Within RPA@r²SCAN, BiSbSe2Te (P3m1) is found to have a formation energy per atom of -0.28 eV/atom.
Y4Au3Sb (I4/mmm) was studied in PET-MAD-S 1.6 (machine-learned potential), where its formation energy per atom equals -0.94 eV/atom.
V2Ti3N4 (C2/m, #12) was studied in LDA (remark: doubtful: it includes the strain energy of another functional's geometry), where its formation energy per atom equals -1.90 eV/atom.
Within PBEsol, LiAlS2 (lithium aluminum disulfide) (I-42d, #122) is found to have a formation energy per atom of -1.28 eV/atom.
Sn4CoAuPd2 (P-3m1, #164) was studied in MACE-MPA-0 (machine-learned potential), where its formation energy per atom equals -0.30 eV/atom.
Al4MgSr (P6/mmm, #191) was studied in PET-OMat-S (machine-learned potential), where its formation energy per atom equals -0.14 eV/atom.
PtS (platinum(II) sulfide) (F-43m, #216) was studied in PBEsol, where its formation energy per atom equals -0.01 eV/atom. When PtS (P42/mmc) is measured, the formation enthalpy is -20.18 kcal/mol (298 K).
Ti3MoN4 (R-3m) was studied in r2SCAN, where its formation energy per atom equals -1.55 eV/atom.
Mg5Lu (P4/mmm) was studied in vdW-DF-cx (remark: doubtful: it includes the strain energy of another functional's geometry), where its formation energy per atom equals -0.01 eV/atom.
GaBa2O3Br (P4/nmm, #129) was studied in LDA (remark: doubtful: it includes the strain energy of another functional's geometry), where its formation energy per atom equals -2.62 eV/atom.
Within SevenNet-0 (machine-learned potential), Al2Fe5 (R-3m, #166) is found to have a formation energy per atom of -0.26 eV/atom.
Within r2SCAN, BaSrCo2O6 (P4/mmm) (started as P4/m) is found to have a formation energy per atom of -1.93 eV/atom.
La5As4Bi (I4/mmm, #139) was studied in SCAN+rVV10, where its formation energy per atom equals -1.63 eV/atom.
Zn2Be2TeS3 (Cm, #8) was studied in PBEsol, where its formation energy per atom equals -0.69 eV/atom.
Within r2SCAN, Al3GaBN5 (Cm, #8) is found to have a formation energy per atom of -1.24 eV/atom.
SnAuLa (P63mc, #186) was studied in LDA (remark: doubtful: it includes the strain energy of another functional's geometry), where its formation energy per atom equals -0.91 eV/atom.